Task: estimate the HSE result for Nb5CrW4 in Cm, No. 8 (remark: doubtful: it includes the strain energy of another functional's geometry).
Answer: mixing energy relative to Cr3W2 and Nb3W2 in the C2/m structure 1.399 meV/atom